DFT results

* amorphous indium-zinc oxide (1:3 In:Zn), Zn atom (bonded to 4 O; 3.33 Å from the defect) at interstitial H (charge -1; as a hydroxyl; nearest metals Zn at 2.6 Å, In at 2.7 Å, In at 2.8 Å, Zn at 2.9 Å and Zn at 2.9 Å): DFT-r2SCAN (remark: not checked against measurements; a learned potential made the glass; it may ionize in a larger cell; metals trap two of the electrons, and in HSE06 such forms are almost never as stable as charge +1; without the cell's charged background, about 0.2 eV higher per unit of positive charge; with the core hole its sign may differ) initial-state chemical shift of the Zn 1s binding energy from its mean in the defect-free film -0.24 eV, initial-state Zn 1s core-level shift (CLS) from the same atom's binding energy in the pristine structure -0.29 eV
* InGaZnO4 with an amorphous structure, Zn atom (bonded to 4 O; 3.89 Å from the defect) at an O vacancy (charge 0; the missing O was bonded to 1 In and 3 Zn; nearest metals Zn at 1.6 Å, Zn at 1.8 Å, In at 1.9 Å, Zn at 2.5 Å and Ga at 3.3 Å): DFT-r2SCAN (remark: not checked against measurements; a learned potential made the glass; with the core hole its sign may differ) initial-state chemical shift of the Zn 1s binding energy from its mean in the defect-free film 0.12 eV, initial-state Zn 1s core-level shift (CLS) from the same atom's binding energy in the pristine structure 0.05 eV
* amorphous phase of In-Ga-Zn-O with 2:1:1 cation stoichiometry, Zn atom (bonded to 5 O; 3.23 Å from the defect) at interstitial H (charge -1; as a hydroxyl; nearest metals Ga at 2.4 Å, Ga at 2.7 Å, In at 2.7 Å, Ga at 2.8 Å and Ga at 3.1 Å): DFT-r2SCAN (remark: not checked against measurements; a learned potential made the glass; the structure isn't a minimum in HSE06; it may ionize in a larger cell; metals trap two of the electrons, and in HSE06 such forms are almost never as stable as charge +1; without the cell's charged background, about 0.2 eV higher per unit of positive charge; with the core hole its sign may differ) initial-state chemical shift of the Zn 1s binding energy from its mean in the defect-free film -0.34 eV, initial-state Zn 1s core-level shift (CLS) from the same atom's binding energy in the pristine structure -0.46 eV
* amorphous gallium-zinc oxide (1:1 Ga:Zn), Zn atom (bonded to 4 O; 3.55 Å from the defect) at an O vacancy holding one H (charge +1; as H on metal; the missing O was bonded to 2 Ga and 2 Zn; nearest metals Ga at 1.8 Å, Zn at 2.0 Å, Ga at 2.5 Å, Zn at 2.7 Å and Zn at 2.9 Å): DFT-r2SCAN (remark: not checked against measurements; a learned potential made the glass; without the cell's charged background, about 0.2 eV higher per unit of positive charge; with the core hole its sign may differ) initial-state chemical shift of the Zn 1s binding energy from its mean in the defect-free film 0.10 eV, initial-state Zn 1s core-level shift (CLS) from the same atom's binding energy in the pristine structure 0.04 eV